Calculated properties

RuAgZn2 (space group P4/mmm) by HSE06 -> elastic Debye temperature θD 370.7 K
Pt2S3Se2TaTe (space group Cm, No. 8) by rev-vdW-DF2 (remark: doubtful: it includes the strain energy of another functional's geometry) -> ΔH_mix relative to TaPt2S3Se3 (Cm) and TaPt2S3Te3 (Cm) -25.63 meV atom⁻¹
Au3Sr (space group R-3m, No. 166) by PBEsol -> K0 61 GPa
CuZr2 (space group C2/m) by optB86b-vdW -> average DOS within approximately ±0.2 eV of the Fermi level 1.022 states/eV per atom
IrPtSi2 (space group Pmn2_1, No. 31) by PBEsol -> volume 14.4 Å^3/atom
Al4P2AsSb (space group Amm2), -1.5% biaxial strain in the (001) plane by M06-2X -> calculated Eg 3.08 eV
CoFeGaTi (space group F-43m, No. 216) by HSE06 -> calculated direct band gap 1.033 eV
InAl2NP2 (space group Imm2) by PBEsol -> lowest q = 0 optical phonon frequency ν_opt (minus sign if imaginary) 121.6 cm⁻¹
La2SbSe (space group R-3m, No. 166) by PET-OMAD-S (machine-learned potential) -> K0 62 GPa
PtTiZr (space group P4/nmm, No. 129) by r2SCAN -> crystal density 10.29 g/cm³, avg. NN distance rNN 2.780 angstrom, cell length a 3.233 angstrom, lattice parameter c 10.31 angstrom, average distance from the Pt site to its 13 nearest neighbors 2.964 angstrom
Zn6SeTe5 (space group P-4m2) by PBEsol -> CBM effective mass 0.09 m_0
Co2SrZr (space group P4/mmm, No. 123) by MACE-MPA-0 (machine-learned potential) -> elastic constant C44 21.66 GPa, Poisson's ratio (Voigt–Reuss–Hill average) 0.278, longitudinal wave velocity of the polycrystalline aggregate 4.063 km/s, transverse wave speed cT in a polycrystalline solid 2.255 km/s, elastic Debye temperature θD 273.7 K